## zirconium trialuminide (I4/mmm, tetragonal), Si_Al, Al 4c site, D0_23 structure
PBEsol results
remark: not checked against measurements
formation energy relative to the most stable Si site in the extreme Al-rich limit, where a native defect has zero formation energy: 0.04 eV
formation energy relative to the most stable Si site in the extreme Zr-rich limit, where a native defect has zero formation energy: 0.04 eV
defect formation energy relative to the lowest-energy Si site, with chemical potentials halfway between their extremes: 0.04 eV

## rhodium aluminide (Pm-3m, cubic), Si_Rh
RPBE results
remark: not checked against measurements
formation energy relative to the most stable Si site in the extreme Rh-rich limit, where a native defect has zero formation energy: 3.93 eV
formation energy relative to the most stable Si site in the extreme Al-rich limit, where a native defect has zero formation energy: 0.90 eV
defect formation energy relative to the lowest-energy Si site, with chemical potentials halfway between their extremes: 2.41 eV